Within anisotropic Eliashberg theory in PBEsol, L11 NiCu (R-3m) is found to have a superconducting transition temperature from anisotropic Eliashberg theory of 0.0 K.